DFT results

pseudomorphic Pt on Rh(100), 2 monolayers; r2SCAN+rVV10; work function Φ 5.83 eV; shortest bond from the contact layer to a substrate Rh atom 2.73 Å; average Bader charge of the first-layer atoms -0.06 e; abs(μ_spin) per atom (Hirshfeld, top layer) 0.00 μ_B; top-layer εd relative to EF -2.35 eV
RhAl (Pm-3m), free-standing 1.52 nm diameter [110] nanowire, 58 atoms per repeat, as Al29Rh29; RPBE on rescaled r2SCAN geometries (remark: this method missed its lab check on elements' work functions); work function 4.07 eV
pseudomorphic Zr on bare cubic TaN(100), 3 monolayers; r2SCAN+rVV10 (remark: includes a change of the substrate itself; a soft, vacancy-free slab, unlike the real crystal; the slab's layers can slide, which moves energies by 0.2 eV); work function Φ 3.98 eV; shortest bond from the contact layer to a substrate N atom 2.43 Å; abs(μ_spin) per atom (Hirshfeld, top layer) 0.48 μ_B; top-layer εd relative to EF 1.43 eV
CH3O adsorbed on Rh(111), cell cross-section 1.01 nm^2; rev-vdW-DF2; work function of the adsorbate-covered surface at 5.0 per nm² 3.74 eV; Bader net charge per adsorbed species (mean) at 5.0/nm² -0.45 e; work function of the adsorbate-covered surface at 6.0 per nm² 3.84 eV; Bader net charge per adsorbed species (mean) at 6.0/nm² -0.44 e; work function of the adsorbate-covered surface at 7.0 per nm² 3.94 eV; Bader net charge per adsorbed species (mean) at 7.0/nm² -0.44 e
N-covered Cu(100) at a coverage of 7.9 N atoms/nm², starting from the clean surface, 1.01 nm^2 surface supercell; r2SCAN+rVV10 (remark: this method missed its lab check on level shifts); work function Φ 4.75 eV; ΔΦ relative to the unmodified surface 0.15 eV
adsorbate layer of SiF on NbSi2(10-12) with Si termination, cell cross-section 1.53 nm^2; rev-vdW-DF2; work function of the adsorbate-covered surface at 0.7 per nm² 5.05 eV; Bader net charge per adsorbed species (mean) at 0.7/nm² -0.22 e; work function of the adsorbate-covered surface at 2.0 per nm² 5.30 eV; Bader net charge per adsorbed species (mean) at 2.0/nm² -0.25 e; work function of the adsorbate-covered surface at 3.9 per nm² 5.58 eV; Bader net charge per adsorbed species (mean) at 3.9/nm² -0.23 e
SiF(ads) on tetragonal WSi2(112), Si termination, cell cross-section 1.24 nm^2; rev-vdW-DF2 (remark: lies above a mixture of thinner and denser layers in rev-vdW-DF2; may be far too high, as forms that rebuild the surface were set aside); work function of the adsorbate-covered surface at 6.4 per nm² 5.80 eV; Bader net charge per adsorbed species (mean) at 6.4/nm² 0.01 e
epitaxial Fe strained to the in-plane lattice of Ta(110), 1 monolayer; r2SCAN+rVV10; work function Φ 3.94 eV; shortest bond from the contact layer to a substrate Ta atom 2.53 Å; average Bader charge of the first-layer atoms -0.26 e; abs(μ_spin) per atom (Hirshfeld, top layer) 2.72 μ_B; top-layer εd relative to EF -1.04 eV